Formula	Space group	Case	Method	Result	observed
Ge3Ir2S3	R-3	-	r2SCAN+rVV10	E_form -0.50 eV per atom	-
PdPb3Bi2	P4/mmm	-	linear response in r2SCAN	electron-phonon interaction constant λ 1.55	-
Al4Si4C7	P-3m1	-	HSE	average volume per atom 10.8 Å3/atom	-
2H-CuFeO2	P63/mmc	-	r2SCAN+U	E_form -1.26 eV per atom	CuFeO2 (α): formation enthalpy -513 kJ/mol (298 K)
Sc4Pt4Sb3Te	P-43m	(210) surface	r²SCAN	γ_surf 1.12 J m-2	-
lanthanum metaborate	C2/c	-	r²SCAN	shear modulus of elasticity 56.2 GPa; elastic modulus (E) 147 GPa	-
Ti2CoRu2IrAl2 (11-20) surface	R3m	non-spin-polarized	GGA-PBEsol	γ_surf 2.78 J m-2	-
MoTe3O9	P31c	-	GGA-PBEsol	magnetization M 0.00 Bohr magnetons per atom	-
Ag6Al2GeO6	P-31m	-	r²SCAN	E_form -1.52 eV per atom	-
β-bismuth(I) iodide (100) surface	C2/m	-	r2SCAN+rVV10	γ_surf 0.17 J m-2	-
Ni2RuAl3	P-3m1	-	r²SCAN	average volume per atom 12.3 Å3/atom	-
CrHfSbO6	P-31c	-	r2SCAN+U	magnetization M 0.00 Bohr magnetons per atom	-
Cu2Se3	Fdd2	-	r2SCAN+rVV10	magnetization M 0.00 Bohr magnetons per atom	-
diindium triselenide	Cmc21	carriers: electrons	HSE06 with spin-orbit coupling where it matters, at 300 K	electron density-of-states effective mass (HSE06) 0.64 mₑ	-
NpWO6	R-3	-	r2SCAN+U	max. atomic moment 1.01 μB; net magnetization 0.00 T; min(E_non-FM) − EFM -3 meV per magnetic atom	-
In3Se4	R-3m	-	optB86b-vdW	crystallographic density Dx 6.16 g/cm^3; signed distance to the hull of all other phases (positive above) -14 meV atom⁻¹; DOS at the Fermi level 0.16 per eV per atom	-